Simulation summary

compound  space group  system  theory  calculated smallest direct gap [eV]
Cs2TlVSe4  I-42m  -0.75% uniaxial strain along [110]  HSE06 hybrid DFT  2.582